Calculated properties

| Compound | Space group | System | Theory | Computed minimum direct band gap [eV] |
|---|---|---|---|---|
| Ge3N8SiSn2 | Cm, monoclinic | +1.5% biaxial strain in the (001) plane | DFT-PBEsol | 0.985 |